CaMnF5 (C2/c) by DFT-PBEsol (remark: not the ground state) → largest spin moment on one atom 3.310 μB
orthorhombic NiGe (Pnma) by DFT-PBEsol → density of states within about 0.4 eV of the Fermi level 0.312 states/eV per atom
NiAu6Cu5 (Immm) by DFT-PBEsol → formation energy 0.0 eV per atom
Hf2Se3Te (P2/m), neutral Li interstitial, 24-atom cell by r2SCAN+D3(BJ) → largest shift of a host atom 0.125 Å